Calculations on copper atom in place of aluminum at the Σ5 [001](310) symmetric tilt grain boundary in L12 Al3Sc (one solute atom per 1.06 nm²) with RPBE (remark: not checked against measurements) yield a Rice-Wang embrittlement energy per solute atom, signed negative for embrittlers and positive for cohesion enhancers, solute at its lowest-energy site on either fracture surface of 0.38 eV.
With RPBE, we obtain for boron solute at the Σ3[1-10](111) symmetrical tilt grain boundary in body-centered cubic molybdenum (one solute atom per 0.69 nm²) (remark: only its sign in r2SCAN was checked against measurements) a Rice-Wang change in work of separation per solute atom, solute left in its as-cleaved position (negative if embrittling) of 0.92 eV.
Calculations on S on the Co sublattice at the Σ3 (112)[1-10] symmetric tilt GB of CaF2-type CoSi2 (one solute atom per 1.04 nm²) with r²SCAN (remark: not checked against measurements; the fracture surfaces are metastable) yield a Rice-Wang embrittlement energy per solute atom, signed negative for embrittlers and positive for cohesion enhancers, solute at its lowest-energy site on either fracture surface of -3.20 eV, a ΔW_sep per unit area with the solute on its preferred fracture surface, at the most stable site of -0.49 J m⁻² and a free-surface segregation energy ΔE_seg^FS in CoSi2, relative to the solute on a substitutional bulk site, for the most stable site on either fracture surface (negative = segregation favored) of -3.74 eV.
Calculations on cobalt substituted for molybdenum at the (112)[1-10] symmetrical tilt grain boundary in C11b-structured MoSi2 (one solute atom per 0.82 nm²) with RPBE (remark: not checked against measurements) yield a Rice-Wang embrittlement energy per solute atom, signed negative for embrittlers and positive for cohesion enhancers, solute at its lowest-energy site on either fracture surface of -1.33 eV.